the reaction chd* → cyclo[CH2CHCHCHCHCH]* + H* on Ir(111) precovered with 1.9 hfac per nm², 1.61 nm² cell, chd: 1,3-cyclohexadiene, hfac: hexafluoroacetylacetonate by RPBE//rev-vdW-DF2 (remark: any barrier to entering the layer is left out) -> TS energy vs. gas-phase reactant 0.55 eV